Task: estimate the r2SCAN+rVV10 result for KTaH2Cl8 (space group P-1).
Answer: quadrupole coupling size (Ta) 266 MHz, highest NQR line (Ta) 54.1 MHz, field gradient Vzz (H) 2.17 ×10²¹ V/m², field gradient's asymmetry (H) 0.02, quadrupole coupling size (H) 0.150 MHz and highest NQR line (H) 0.113 MHz

Q: What does r²SCAN give for Sr2NiPt3Ga4 (space group P-4m2)?
A: The field gradient Vzz (Sr) is 2.06 ×10²¹ V/m², the field gradient's asymmetry (Sr) is 0.44, the quadrupole coupling size (Sr) is 15.2 MHz, the highest NQR line (Sr) is 2.49 MHz, the field gradient Vzz (Ni) is 1.90 ×10²¹ V/m² and the field gradient's asymmetry (Ni) is 0.00.

Q: What does r²SCAN give for Dy3FeGaSe7 (space group P63)?
A: The mean Bader charge (Dy) is 1.91 e, the mean Bader charge (Fe) is 0.95 e, the mean Bader charge (Ga) is 1.09 e and the mean Bader charge (Se) is -1.11 e.

Task: estimate the r²SCAN result for Ba2CuAu6Ge (space group R-3m).
Answer: volume 24 Å³/atom

Task: estimate the r2SCAN+U shifted to the HSE06 gap result for LaCrTeO6 (space group P-31c).
Answer: refractive index at 589 nm (across c) 1.99 and refractive index at 589 nm (along c) 1.93

Q: What does r²SCAN give for YMg2Au (space group Cmcm)?
A: The states at the Fermi level is 0.58 per eV per atom.

Q: What does r2SCAN shifted to the HSE06 gap give for Pr2NF3 (space group C2/m)?
A: The refractive index at long wavelengths is 1.95, the electronic permittivity is 3.78, the refractive index at 589 nm is 2.00, the birefringence at long wavelengths is 0.080, the birefringence at 589 nm is 0.094 and the Abbe number is 25.

Task: estimate the r²SCAN result for Ca2C2I (space group P-1).
Answer: states at the Fermi level per eV per atom of its element (Ca 3d) 0.33, states at the Fermi level per eV per atom of its element (C 2p) 0.23 and states at the Fermi level per eV per atom of its element (I 5p) 0.018

Task: estimate the r2SCAN+rVV10 result for NaAg3Br4 (space group I-42m).
Answer: nearest neighbours (Ag–Br) 2.68 Å and nearest neighbours (Na–Br) 2.79 Å

Task: estimate the r2SCAN+U result for K2CoCl4F2 (space group C2/m).
Answer: electrons per atom (filled shells, F 2p) 5.6 and band centre from the valence band top (filled shells, F 2p) -3.18 eV

Q: What does HSE give for La5SbTe5 (space group C2/m)?
A: The calculated band gap is 0.0 eV.

Task: estimate the r²SCAN result for La2MnO2Se2 (space group P-4m2).
Answer: hole mass (in the ab plane) 1.6 m_e and hole mass (along c) 6.6 m_e

Task: estimate the r²SCAN result for Sr5Al5Ge (space group P-6m2).
Answer: resistivity times mean free path along worst axis 40.8 ×10⁻¹⁶ Ω m²

Q: What does r2SCAN+rVV10 give for ordered SI0.5Cl0.5 (space group P-1)?
A: The formation energy is -0.1 eV/atom.

Q: What does r2SCAN+U give for MnTiTaO6 (space group P42nm)?
A: The electron density of states mass is 13 m_e, the effective density of conduction states at 300 K is 1.1e+21 per cm³, the distance to the next conduction band of its spin is 0.00 eV, the hole mass is 3.4 m_e, the hole density of states mass is 5.6 m_e and the effective density of valence states at 300 K is 3.3e+20 per cm³.

Q: What does r2SCAN shifted to the HSE06 gap + spin-orbit coupling give for TlIF6 (space group R-3m)?
A: The onset of direct absorption at 1 per μm is 4.34 eV, the calculated onset above band gap is 0.25 eV, the onset of direct absorption at 10 per μm is 4.41 eV, the direct absorption at 589 nm is 0.00 per μm and the efficiency of an ideal solar cell 0.5 μm thick by direct absorption is 0.0 %.